Simulation summary

r2SCAN+rVV10 run on tetragonal Bi1 F1 Mg1 O2 [P4mm, #99] finished: mean on site force constant (Bi) = 239 N/m, mean on site force constant (Mg) = 216 N/m, mean on site force constant (O) = 197 N/m, mean on site force constant (F) = 77 N/m
r2SCAN+U run on monoclinic F5 Fe1 Mn1 [C2/c, #15] finished: mean on site force constant (Mn) = 156 N/m, mean on site force constant (Fe) = 334 N/m, mean on site force constant (F) = 114 N/m